DFT results

Q: What does RPBE//r²SCAN+rVV10 give for the reaction Ga(C2H5)* + 2 F* → Ga vacancy + GaF2(C2H5)(g) at a top Ga atom (originally bonded to 3 F and 2 O) on fluorinated β-phase Ga₂O₃(010) with 11.6 F per square nanometre (1.37 nm² cell) (remark: not checked against measurements; the surface is metastable, as it has a lower form)?
A: The etch product desorption energy is 2.08 eV.